DFT results

Calculations on MoCl5 adsorbed on a full inhibitor layer of butanethiol (bound by BuSH → C4H9* + S* + ½ H2; 2.7 per nm²), less one molecule per cell, on W(110) (clean surface) (at a gas pressure of 10 Pa, in a 1.48 nm² simulation cell) with transition-state theory on optB88-vdW//r2SCAN+rVV10 (remark: not checked against measurements; with estimated vibrations) yield a log10 of the equilibrium fractional coverage by the intact molecule at 400 °C, ignoring reactions of 0.0.
Calculations on the gas-phase dissociative ionization e⁻ + SiCl2(OSiMe3) → SiCl(OSiMe3)⁺ + Cl + 2 e⁻ with r2SCAN-D4//ωB97X-D3(BJ) (remark: not checked against measurements) yield a 0 K thermochemical limit for the reaction of 11.51 eV.
With r2SCAN meta-GGA, we obtain for O at an interstitial site in Ni2 Si1 (Pnma, No. 62) (remark: not checked against measurements) a defect formation energy relative to the lowest-energy O site at the Ni-rich limit where a native defect becomes spontaneous of 0.00 eV, a defect formation energy relative to the lowest-energy O site at the Si-rich limit where a native defect becomes spontaneous of 1.04 eV and a ΔE_f relative to the most stable O site (midpoint chemical potentials) of 0.48 eV.
Calculations on the reaction Cu(Me-amd)* + H* → Cu* + HMe-amd* on Cu(111) (HMe-amd: N,N'-dimethylacetamidine, Me-amd: N,N'-dimethylacetamidinate) with harmonic transition-state theory on rev-vdW-DF2 (remark: this method missed its lab check on barriers; the saddle is only one stage's, and another may be higher; DFT didn't follow the whole path) yield a lg(k_f/s⁻¹) at 200 °C, site-normalised, unit coverages of 6.0, a lg(k_f/s⁻¹) at 300 °C, site-normalised, unit coverages of 7.3, a lg(k_f/s⁻¹) at 400 °C, site-normalised, unit coverages of 8.3 and a 300 °C reverse rate constant per site at unit coverages, log10(k/s⁻¹) of 7.5.
With r2SCAN + one-dimensional multiphonon theory with HSE06 coupling, we obtain for Rh at the Zn position in O1 Zn1 (net spin moment: 1 μB for charge +2, 2 μB for charge +1) (remark: from an extrapolated curve; other routes probably dominate; such values missed their lab check badly, and real capture can be far faster) an electron capture cross section by direct multiphonon emission at 300 K for the defect in charge state +2 of 1.7e-14 cm².
Calculations on monoclinic (P21/c) ZrO2 with Y on 6.25% of the cation sites and compensating vacancies on 1.56% of the O sites (clamped to the polar phase's (001) plane at -1% biaxial strain, in its own lowest orientation, one quasi-random Zr30Y2O63 cell) with r2SCAN meta-GGA (remark: not checked against measurements) yield a relative energy with respect to the ferroelectric Pca2_1 film of -28.6 meV per formula unit.
Calculations on an isolated slab with 6 metal-atom layers built from bulk P42/nmc ZrO2 in the (001) orientation (indexed with a = 3.6 Å, b = 3.6 Å, c = 5.2 Å, coverage of 4 H2O per 26 Å² on each surface) with r2SCAN+rVV10 (remark: this method missed its lab check; it may have no barrier to the lower form; only metastable) yield an E_surf (mean of both faces, relative to the crystal and free H2O at 0 K) of -0.92 J m-2 and an E_ads per H2O on the clean slab (negative if exothermic) of -1.034 eV.
With optB86b-vdW on r2SCAN geometries, we obtain for Na migration by the vacancy mechanism in Mo (Im-3m) (on Mo's site, paired with a vacancy of Mo) (remark: not checked against measurements) a migration barrier in all three dimensions of 1.24 eV, a highest saddle-point energy for solute jumps, relative to the most stable solute–vacancy pair of 0.31 eV and a solute–vacancy binding energy (positive = attractive) of 0.28 eV.
Calculations on gaseous Zr(NMe2)(OH) (name: (dimethylamido)(hydroxo)zirconium) with r2SCAN-D4//ωB97X-D3(BJ) (remark: not checked against measurements; a ground state's spin is unsure) yield an IP_vert of 5.83 eV, an AIE of 5.55 eV, a vertical electron affinity (VEA) of 0.27 eV and an EA_adiab of 0.40 eV.
With ωB97X-D3(BJ), we obtain for gaseous Pt(CO)2(NCMe) (name: (acetonitrile)dicarbonylplatinum) a Pt partial atomic charge (Hirshfeld) of 0.10 e, a Hirshfeld charge q(CO) of each carbonyl ligand of -0.12 e and a Hirshfeld charge on the acetonitrile ligand of 0.15 e.
With r2SCAN+rVV10, we obtain for the reaction Zr-O + H2O → Zr-OH + H-O of one molecule with one Zr-O bond in ZrSiO4 in non-crystalline form (at one 1.99 Å bond picked as typical, with the attacked Zr bonded to 8 O, and the leaving O to 1 Si and 1 Zr at an angle of 160° to the bond, before the molecule comes) (remark: a learned potential made the glass) a Bader charge on Zr at the site of attack of 2.69 e and a Bader charge q(O) of the leaving atom of -1.47 e.
Calculations on an In atom (bonded to 5 O at 2.09 to 2.26 Å) in amorphous In-Zn-O with In:Zn = 5:1 (melt-quench model no. 2, without defects) with r2SCAN meta-GGA (remark: such values missed their lab check, which had only other elements; a learned potential made the glass) yield a ¹¹⁵In quadrupolar coupling constant C_Q of 203 MHz and a η (EFG) of 0.34.